First-principles data

otherwise H-covered Si(001)-2×1 with unrebonded SB steps, reaction SiH3Cl(g) → SiH2Cl* + H* (dissociative adsorption) at two neighbouring atoms of a step's edge (bare Si and bare Si), 4.73 nm² cell
functional: RPBE//r2SCAN+rVV10
remark: r2SCAN+rVV10 missed its lab check on barriers; a spin crossing wasn't calculated; its electronic state is in doubt
activation barrier (from the adsorbed state): 0.18 eV
transition-state energy (relative to the separated reactants): 0.39 eV
reverse barrier: 2.04 eV
overall barrier (largest rise from any state to a later one): 0.39 eV

amorphous SiO2 with 4.1 OH per nm², etch step (*O)2SiF2 + HBr(g) → (*O)SiBrF2 + *OH (HBr breaking the Si-O back bond; once the site has reacted with 1 HF), at the Si that starts bonded to F at 1.57, F at 1.58, O at 1.60 and O at 1.61 Å, whose 1.61 Å bond breaks, 1.45 nm² cell
functional: rev-vdW-DF2//r2SCAN+rVV10
remark: r2SCAN+rVV10 missed its lab check on barriers; one patch of a glass that a learned potential made; one site of one small amorphous model; the surface is metastable, as it has a lower form
activation barrier (from the adsorbed state): 1.24 eV
transition-state energy (relative to the separated reactants): 0.84 eV
reverse barrier: 0.84 eV

Ge(111), with one H on each top Ge atom, etch step (*Ge)3GeH + HF(g) + H2O(g) → (*Ge)2GeHF + *GeH + H2O(g) (HF breaking the Ge-Ge back bond, with H2O as the proton's relay), 1.25 nm² cell
functional: r2SCAN+rVV10
remark: this method missed its lab check on barriers
activation barrier (from the adsorbed state): 2.29 eV
transition-state energy (relative to the separated reactants): 1.57 eV
reverse barrier (from the adsorbed products): 1.32 eV

NH2/NH-terminated amorphous Si3N4 (4.3 NH2/nm², 4.3 NH/nm²), reaction N-H* + AsH3 → N-AsH2* + H2, 1.16 nm² cell
functional: HSE06-D3(BJ)//r2SCAN+rVV10
remark: r2SCAN+rVV10 missed its lab check on barriers; its edge-sharing tetrahedra may be unusually reactive; one patch of a glass that a learned potential made; the saddle covers only part of the step; the slab has a lower form
activation barrier (from the adsorbed state): 2.36 eV
transition-state energy (relative to the separated reactants): 1.85 eV

otherwise unpassivated Si(001)-(2×1), reaction SiH3* → SiH2* + H* (decomposition of an adsorbed fragment; the group's H moves to a surface Si atom that is three or more bonds from its site, and its Si atom bonds to a surface Ge atom that is bonded to its site) at the two atoms of one dimer (Si-SiH3 and Ge-H), 2.36 nm² cell
functional: r2SCAN+rVV10
remark: this method missed its lab check on barriers; a bare dimer is flat rather than buckled in some state; a lower path may exist; a spin crossing wasn't calculated; a structure isn't fully relaxed; its electronic state is in doubt
activation barrier: 0.89 eV
reverse barrier: 0.87 eV

clean (0001) surface of cobalt, reaction CoCp2 → Co(C5H5)* + C5H5* (CoCp2 = bis(cyclopentadienyl)cobalt), 0.84 nm² cell
functional: r2SCAN+rVV10
remark: this method missed its lab check on barriers; crowded by its periodic images; from a constrained structure, not a true saddle; the adsorbed molecule has a nearly broken bond
activation barrier (from the adsorbed state): 0.69 eV

amorphous HfO2 with 6.7 OH/nm², reaction O-H* + Ru(C6H6)(chd) → O-Ru(chd)(C6H6·H)* (Ru(C6H6)(chd) = (benzene)(1,3-cyclohexadiene)ruthenium), 1.19 nm² cell
functional: r2SCAN+rVV10
remark: this method missed its lab check on barriers; a lower path may exist; one patch of a glass that a learned potential made
activation barrier (from the adsorbed state): 1.90 eV
transition-state energy (relative to the separated reactants): 0.66 eV

hydroxylated α-Al2O3(0001) surface (15.3 bridging OH nm⁻²), reaction O-MoCl4* + H2O → O-MoCl3(OH)* + HCl (co-reactant's ligand exchange; following O-H* + MoCl5 → O-MoCl4* + HCl; the grafted Mo is bonded to one O of the surface), 1.37 nm² cell
functional: r2SCAN+rVV10
remark: this method missed its lab check on barriers
activation barrier (from the adsorbed state): 0.84 eV
transition-state energy (relative to the separated reactants): 0.08 eV
reverse barrier (from the adsorbed products): 0.40 eV
overall barrier (largest rise from any state to a later one, desorption included): 1.00 eV